Compound & Space group & Case & Method & Remark & Result \\
\hline
1T-PtS2 & P-3m1 & Na substituting for Pt, 1 in 9 & PBE0 & doubtful & M_tot per cell 0.000 Bohr magnetons; maximum spin magnetic moment on a single atom 0.000 Bohr magnetons \\
Zr3MoRu2Si3 & Cm & neutral Si vacancy (next to 1 Mo, 2 Ru and 6 Zr), 27-atom cell & r2SCAN & - & average outward displacement of the defect's nearest neighbors -0.013 Å; maximum host-atom displacement 0.125 Å \\
Ag2STe3 & Cc, no. 9 & (010) facet, 12.0-Å-thick slab & PBEsol & - & surface energy σ 0.36 J m-2 \\
HfMoN2 & P-6m2, no. 187 & tungsten atom occupying a hafnium lattice site, with 12.5% tungsten & HSE06 & - & electronic density of states near the Fermi level (within about 0.4 eV) 0.288 states/eV per atom \\